one Fe atom on free-standing monolayer 1H-WSe2 with O in place of one Se of the upper face, at the transition state for passing through by r²SCAN+rVV10 → shortest iron–selenium distance 2.48 Å, energy penalty for distorting the sheet 3.43 eV